DFT results

When a (0 0 1)-oriented surface of Si$_3$B$_{22}$C$_4$ [Cm] is calculated with r2SCAN (remark: may be polar), the E$_{surf}$ is 2.61 J/m².
We ran r2SCAN on a (0 0 1)-oriented surface of intermetallic Ni$_3$CuAl$_4$ [P4/mmm] (non-spin-polarized) and found that its E$_{surf}$ is 1.82 J/m².
When the (10-11) surface of CuZnVO4 [R3] is calculated with r²SCAN+U+rVV10 (remark: may be polar), the E$_{surf}$ is 1.10 J/m².
When a (10-13)-oriented surface of barium silver arsenide BaAgAs [P6$_3$/mmc] is calculated with r2SCAN, the E$_{surf}$ is 0.71 J/m².
When the (110) surface of TaRhCu [I4mm] is calculated with r2SCAN, the E$_{surf}$ is 1.91 J/m².
When the (0001) surface of 2H-NbS2 [P63/mmc] is calculated with r²SCAN+rVV10, the E$_{surf}$ is 0.19 J/m².
When a (0 0 1)-oriented surface of VCrMn$_4$Co$_6$B$_6$ [Pm] is calculated with r2SCAN, the E$_{surf}$ is 2.98 J/m².
We ran r²SCAN+rVV10 on the (102) surface of LiZnIn3Bi4 [P-42m] and found that its E$_{surf}$ is 0.51 J/m².
We ran r²SCAN+rVV10 on the (100) surface of As2O3 [P21] and found that its E$_{surf}$ is 0.55 J/m².
When a (21-31)-oriented surface of intermetallic Mn$_2$Cu$_3$Ga [R-3m] is calculated with r2SCAN, the E$_{surf}$ is 1.75 J/m².
When the (10-10) surface of NaScTe2 [P-3m1] is calculated with r²SCAN+rVV10, the E$_{surf}$ is 0.58 J/m².
When the (10-11) surface of K4MgP2 [R-3m] is calculated with r2SCAN, the E$_{surf}$ is 0.20 J/m².
When the (111) surface of Nb6BiSb [F4132] is calculated with r2SCAN, the E$_{surf}$ is 1.89 J/m².
When the (111) surface of Cs2InSbCl6 [Fm-3m] is calculated with r2SCAN, the E$_{surf}$ is 0.08 J/m².
We ran r2SCAN on the (107) surface of Sr2MgMn2P2O2 [I-4m2] and found that its E$_{surf}$ is 0.96 J/m².
We ran r2SCAN on the (211) surface of ScPtZn2 [Fm-3m] and found that its E$_{surf}$ is 1.53 J/m².